1. Ca1 Cu2 In1 (001) (No. 51), 21.5 Å thick: HISS work function φ 3.53 eV
2. Mo2 V1 (001) (No. 12), 13.1 Å thick: r2SCAN+rVV10 N(E) within ~0.2 eV of E_F 0.664 states/eV per atom
3. Ge3 Sn2 (No. 5): DFT-r2SCAN a 13.47 Å, lattice constant b 6.044 Å, cell length c 9.513 Å
4. MAX-phase Ti2GaC, Sb_Ga, site fraction 1/8: DFT-PBEsol N(E) within ~0.4 eV of E_F 0.351 states/eV per atom